First-principles data

Task: estimate the HSE06@PBE result for InAl5Sb6 in Pm (-0.5% biaxial strain parallel to (001)).
Answer: calculated Eg^dir 1.767 eV

Task: estimate the HSE06+D3(BJ) result for C14H12N2S4 in P-1 (under 8 GPa).
Answer: calculated Eg^dir 1.256 eV

Task: estimate the revTPSS result for PbBiPO6 in P312.
Answer: calculated Eg^dir 1.329 eV

Q: What does DFT-HSE06 give for ZrSn2PtS8 in P3m1 (under uniaxial strain of +3% in the [1-100] direction, other dimensions fixed)?
A: The calculated Eg^dir is 1.989 eV.

Q: What does DFT-HSE06 give for Cu2TiSe2Te in Imm2 (+3% biaxial strain parallel to (001))?
A: The calculated Eg^dir is 1.439 eV, the strain energy is 6.614 meV atom⁻¹ and the average in-plane stress (σxx + σyy)/2 (tensile > 0) is 1.683 GPa.

Q: What does HSE06+D3 give for C8H8O2Se2 in P-1?
A: The calculated Eg^dir is 1.896 eV.

Task: estimate the r2SCAN+D3(BJ) result for AtIBr2 in Cmc21 (under 2 GPa).
Answer: calculated Eg^dir 0.990 eV

Task: estimate the evGW@r2SCAN result for ordered Ge0.2Si0.8C in P3m1 (at the lattice parameters of SnSi4C5).
Answer: calculated Eg^dir 4.179 eV

Q: What does HSEsol give for LaAsO4 in I41/amd?
A: The calculated Eg^dir is 5.983 eV.

Q: What does DFT (LDA) give for Bi3SbSeTe5 in R3m (+1% biaxial strain in the (0001) plane)?
A: The calculated Eg^dir is 0.329 eV.

Q: What does PBEsol+D3(BJ) give for ordered Mg0.5Zn0.5S in Pmc21 (-1.2% uniaxial deformation along [010])?
A: The calculated Eg^dir is 2.720 eV.

Q: What does vdW-DF-cx give for SnZnSe2 in P3m1 (under 4 GPa) (remark: doubtful: the gap is so narrow that the bands may be crossed or inverted)?
A: The calculated Eg^dir is 0.189 eV.

Task: estimate the DFT-HSE06 result for SrBi2TiO6 in R3 (under 6 GPa).
Answer: calculated Eg^dir 4.030 eV and hole effective mass (harmonic mean over directions) 2.322 m0

Q: What does BEEF-vdW give for LiNbO3-type ZnSnO3 (-0.75% biaxial strain parallel to (11-20))?
A: The calculated Eg^dir is 1.176 eV.
In experiments on unstrained ZnSnO3 (R3c), the band gap is 3.4 eV.

Q: What does evGW0@PBEsol give for C6HF2N3O6 in C2 (under 1.5 GPa)?
A: The calculated Eg^dir is 6.208 eV.

Task: estimate the RS-DDH result for Cl in Cmce (under 3 GPa).
Answer: calculated Eg^dir 4.929 eV

Q: What does DFT-HSE06 give for Ge6Si5C3 in Cm (+2% uniaxial strain along [001]) (remark: doubtful)?
A: The calculated Eg^dir is 0.236 eV.

Task: estimate the DFT (LDA) result for Pb4Ga4GeS12 in P-421c (+2.4% biaxial strain parallel to (001)).
Answer: calculated Eg^dir 2.396 eV
Experiment gives unstrained Pb4Ga4GeS12 (tetragonal, P-421c) a band gap of 2.35 eV (approximate).

Task: estimate the HSE06+D3(BJ) result for TiSn3S8 in P3m1.
Answer: calculated Eg^dir 1.482 eV

Q: What does r2SCAN+D3(BJ)-ATM give for K2CdTiO4 in I-4?
A: The calculated Eg^dir is 4.000 eV.

Q: What does MS0 give for Ca4H6BrCl in C2/m (under uniaxial strain of +3% in the [010] direction, other dimensions fixed)?
A: The calculated Eg^dir is 2.744 eV.

Q: What does mTASK give for Ga5Al3Se7S in P3m1 (under 2 GPa)?
A: The calculated Eg^dir is 1.977 eV.

Task: estimate the HSE06+D3(BJ) result for C26H26S2 in P-1 (remark: doubtful: the cell isn't fully relaxed).
Answer: calculated Eg^dir 3.188 eV and hole effective mass (harmonic mean over directions) 2.105 m0

Q: What does DFT-HSE06 give for Ge2O3 in R-3?
A: The calculated Eg^dir is 4.497 eV.

Task: estimate the evGW0@r2SCAN result for Be4Zn2Se5Te in P3m1.
Answer: calculated Eg^dir 3.446 eV

Q: What does DFT-r2SCAN give for YScIn2N4 in I-4m2 (at the lattice parameters of YScGa2N4)?
A: The calculated Eg^dir is 2.436 eV.

Task: estimate the DFT-r2SCAN result for SrMoSe4 in I41/amd.
Answer: calculated Eg^dir 0.832 eV

Task: estimate the HSEsol result for Sn3Sb6Te11Se in Cm.
Answer: calculated Eg^dir 0.477 eV

Task: estimate the DFT-HSE06 result for MgPbZnSe3 in P63mc (at 6 GPa).
Answer: calculated Eg^dir 1.998 eV and hole effective mass (harmonic mean over directions) 0.512 m0

Task: estimate the optPBE-vdW result for K2LiSb in Cmcm.
Answer: calculated Eg^dir 1.022 eV

Task: estimate the DD-r2SCANH result for MgCd2Zn3Te6 in Pmm2.
Answer: calculated Eg^dir 2.331 eV

Q: What does HSEsol give for NaCuIn2Se4 in I-42m (at the lattice parameters of AgCuIn2Se4)?
A: The calculated Eg^dir is 1.045 eV.